First-principles data

the gas-phase reaction In(NMe2)(OiPr)2 → In(NMe2)(OiPr) + OiPr was studied in PBE0-D3(BJ) (remark: not checked against measurements), where its bond dissociation enthalpy at 298 K equals 278.0 kJ/mol and its reaction entropy at 298 K and 1 bar equals 194 J/(mol K).
Within r2SCAN-D4//PBE0-D3(BJ), the gas-phase reaction CuCl(vtms) → CuCl + SiMe3(vinyl) (vtms: vinyltrimethylsilane) (remark: this method missed its lab check) is found to have a bond dissociation enthalpy at 298 K of 213.9 kJ/mol.
Within PBE0-D3(BJ), the gas-phase reaction P(SiH3)3 → P(SiH3)2 + SiH3 is found to have a bond dissociation enthalpy at 298 K of 303.6 kJ/mol and a reaction entropy at 298 K and 1 bar of 169 J/(mol K).
the gas-phase reaction W(iPr)Cl5 → WCl5 + iPr was studied in ωB97M-V//PBE0-D3(BJ) (remark: spin-orbit coupling is treated only roughly), where its bond dissociation enthalpy at 298 K equals 66.4 kJ/mol, its Gibbs energy of reaction at 298 K and 1 bar equals 8 kJ/mol, its Gibbs energy of reaction at 500 K and 1 bar equals -30 kJ/mol and its Gibbs energy of reaction at 700 K and 1 bar equals -68 kJ/mol.
the gas-phase reaction SnMe3Br → SnMe3 + Br was studied in ωB97M-V//PBE0-D3(BJ), where its bond dissociation enthalpy at 298 K equals 352.7 kJ/mol, its Gibbs energy of reaction at 298 K and 1 bar equals 313 kJ/mol, its Gibbs energy of reaction at 500 K and 1 bar equals 285 kJ/mol and its Gibbs energy of reaction at 700 K and 1 bar equals 258 kJ/mol.
the gas-phase reaction Zr(MeCp)(OtBu)3 → Zr(MeCp)(OtBu)2 + OtBu was studied in ωB97M-V//PBE0-D3(BJ) (remark: not checked against measurements), where its bond dissociation enthalpy at 298 K equals 456.4 kJ/mol, its Gibbs energy of reaction at 298 K and 1 bar equals 398 kJ/mol, its Gibbs energy of reaction at 500 K and 1 bar equals 355 kJ/mol and its Gibbs energy of reaction at 700 K and 1 bar equals 313 kJ/mol.
Within ωB97M(2)//PBE0-D3(BJ), the gas-phase reaction HfCl(NH2)3 → HfCl(NH2)2 + NH2 (remark: not checked against measurements) is found to have a bond dissociation enthalpy at 298 K of 447.8 kJ/mol.
Within r2SCAN-D4//PBE0-D3(BJ), the gas-phase reaction W(OH)6 → W(OH)5 + OH (remark: not checked against measurements) is found to have a bond dissociation enthalpy at 298 K of 342.6 kJ/mol.
the gas-phase reaction CuCl(C2Me2) → CuCl + butyne (C2Me2: 2-butyne, butyne: 2-butyne) was studied in PBE0-D3(BJ) (remark: this method missed its lab check), where its bond dissociation enthalpy at 298 K equals 173.0 kJ/mol and its reaction entropy at 298 K and 1 bar equals 139 J/(mol K).
Within r2SCAN-D4//PBE0-D3(BJ), the gas-phase reaction AlMe2Cl(OH2) → AlMe2Cl + H2O (remark: this method missed its lab check) is found to have a bond dissociation enthalpy at 298 K of 84.0 kJ/mol.
the gas-phase reaction SiH3Ph → SiH3 + Ph was studied in CCSD(T)//PBE0-D3(BJ) (remark: not checked against measurements), where its bond dissociation enthalpy at 298 K equals 405.2 kJ/mol.
Within ωB97M-V//PBE0-D3(BJ), the gas-phase reaction Ru(PF3)5 → Ru(PF3)4 + PF3 (remark: this method missed its lab check) is found to have a bond dissociation enthalpy at 298 K of 179.2 kJ/mol, a Gibbs energy of reaction at 298 K and 1 bar of 122 kJ/mol, a Gibbs energy of reaction at 500 K and 1 bar of 81 kJ/mol and a Gibbs energy of reaction at 700 K and 1 bar of 41 kJ/mol.
the gas-phase reaction Co(MeCp)(C4H6) → Co(C4H6) + MeCp (C4H6: butadiene) was studied in CCSD(T)//PBE0-D3(BJ) (remark: not checked against measurements; a ground state's spin is unsure; a large T1 diagnostic), where its bond dissociation enthalpy at 298 K equals 473.8 kJ/mol.
Within ωB97M-V//PBE0-D3(BJ), the gas-phase reaction VCl → V + Cl (remark: a ground state's spin is unsure) is found to have a bond dissociation enthalpy at 298 K of 418.7 kJ/mol, a Gibbs energy of reaction at 298 K and 1 bar of 391 kJ/mol, a Gibbs energy of reaction at 500 K and 1 bar of 372 kJ/mol and a Gibbs energy of reaction at 700 K and 1 bar of 352 kJ/mol.
the gas-phase reaction PCl2(OtBu) → PCl2 + OtBu was studied in PBE0-D3(BJ) (remark: not checked against measurements), where its bond dissociation enthalpy at 298 K equals 339.0 kJ/mol and its reaction entropy at 298 K and 1 bar equals 188 J/(mol K).
the gas-phase reaction ZnCpMe → ZnCp + Me was studied in ωB97M-V//PBE0-D3(BJ) (remark: this method missed its lab check), where its bond dissociation enthalpy at 298 K equals 304.9 kJ/mol, its Gibbs energy of reaction at 298 K and 1 bar equals 259 kJ/mol, its Gibbs energy of reaction at 500 K and 1 bar equals 226 kJ/mol and its Gibbs energy of reaction at 700 K and 1 bar equals 192 kJ/mol.
Within ωB97M-V//PBE0-D3(BJ), the gas-phase reaction TiCp2(OiPr)2 → TiCp2(OiPr) + OiPr (remark: not checked against measurements) is found to have a bond dissociation enthalpy at 298 K of 263.4 kJ/mol, a Gibbs energy of reaction at 298 K and 1 bar of 200 kJ/mol, a Gibbs energy of reaction at 500 K and 1 bar of 156 kJ/mol and a Gibbs energy of reaction at 700 K and 1 bar of 113 kJ/mol.
Within CCSD(T)//PBE0-D3(BJ), the gas-phase reaction ZrCp2Et2 → ZrCp2Et + Et (remark: not checked against measurements) is found to have a bond dissociation enthalpy at 298 K of 226.4 kJ/mol.
the gas-phase reaction Ti(SMe)4 → Ti(SMe)3 + SMe was studied in r2SCAN-D4//PBE0-D3(BJ) (remark: not checked against measurements), where its bond dissociation enthalpy at 298 K equals 304.1 kJ/mol.
the gas-phase reaction Mo(CF3)Cl5 → MoCl5 + CF3 was studied in ωB97M(2)//PBE0-D3(BJ), where its bond dissociation enthalpy at 298 K equals 50.9 kJ/mol.
the gas-phase reaction BMe2(OMe) → BMe2 + OMe was studied in PBE0-D3(BJ) (remark: not checked against measurements), where its bond dissociation enthalpy at 298 K equals 543.8 kJ/mol and its reaction entropy at 298 K and 1 bar equals 178 J/(mol K).
the gas-phase reaction AsMe2(tBu) → AsMe2 + tBu was studied in ωB97M-V//PBE0-D3(BJ), where its bond dissociation enthalpy at 298 K equals 238.8 kJ/mol, its Gibbs energy of reaction at 298 K and 1 bar equals 179 kJ/mol, its Gibbs energy of reaction at 500 K and 1 bar equals 138 kJ/mol and its Gibbs energy of reaction at 700 K and 1 bar equals 98 kJ/mol.
the gas-phase reaction NbF5(NHMe2) → NbF5 + HNMe2 was studied in PBE0-D3(BJ) (remark: not checked against measurements), where its bond dissociation enthalpy at 298 K equals 125.5 kJ/mol and its reaction entropy at 298 K and 1 bar equals 165 J/(mol K).
the gas-phase reaction VPhCl3 → VCl3 + Ph was studied in ωB97M(2)//PBE0-D3(BJ) (remark: not checked against measurements), where its bond dissociation enthalpy at 298 K equals 238.0 kJ/mol.
Within PBE0-D3(BJ), the gas-phase reaction W(iPr)F5 → WF5 + iPr is found to have a bond dissociation enthalpy at 298 K of 177.6 kJ/mol and a reaction entropy at 298 K and 1 bar of 211 J/(mol K).
the gas-phase reaction SiH3(NMe2) → SiH2(NMe2) + H was studied in PBE0-D3(BJ), where its bond dissociation enthalpy at 298 K equals 351.0 kJ/mol and its reaction entropy at 298 K and 1 bar equals 115 J/(mol K).
Within ωB97M-V//PBE0-D3(BJ), the gas-phase reaction LaCp2(OEt) → LaCp2 + OEt (remark: not checked against measurements) is found to have a bond dissociation enthalpy at 298 K of 474.4 kJ/mol, a Gibbs energy of reaction at 298 K and 1 bar of 429 kJ/mol, a Gibbs energy of reaction at 500 K and 1 bar of 396 kJ/mol and a Gibbs energy of reaction at 700 K and 1 bar of 362 kJ/mol.
Within ωB97M-V//PBE0-D3(BJ), the gas-phase reaction Zn(OtBu)2 → Zn(OtBu) + OtBu (remark: not checked against measurements) is found to have a bond dissociation enthalpy at 298 K of 358.1 kJ/mol, a Gibbs energy of reaction at 298 K and 1 bar of 303 kJ/mol, a Gibbs energy of reaction at 500 K and 1 bar of 263 kJ/mol and a Gibbs energy of reaction at 700 K and 1 bar of 223 kJ/mol.
Within CCSD(T)//PBE0-D3(BJ), the gas-phase reaction TeCl(OiPr) → TeCl + OiPr (remark: not checked against measurements; spin-orbit coupling is treated only roughly) is found to have a bond dissociation enthalpy at 298 K of 233.5 kJ/mol.
the gas-phase reaction BCl(NH2)2 → B(NH2)2 + Cl was studied in ωB97M(2)//PBE0-D3(BJ) (remark: not checked against measurements), where its bond dissociation enthalpy at 298 K equals 519.5 kJ/mol.
the gas-phase reaction Hf(iBu)(NMe2)3 → Hf(NMe2)3 + iBu was studied in ωB97M-V//PBE0-D3(BJ) (remark: not checked against measurements), where its bond dissociation enthalpy at 298 K equals 326.2 kJ/mol, its Gibbs energy of reaction at 298 K and 1 bar equals 268 kJ/mol, its Gibbs energy of reaction at 500 K and 1 bar equals 225 kJ/mol and its Gibbs energy of reaction at 700 K and 1 bar equals 183 kJ/mol.
the gas-phase reaction La(iPr)3 → La(iPr)2 + iPr was studied in PBE0-D3(BJ) (remark: not checked against measurements), where its bond dissociation enthalpy at 298 K equals 239.9 kJ/mol and its reaction entropy at 298 K and 1 bar equals 191 J/(mol K).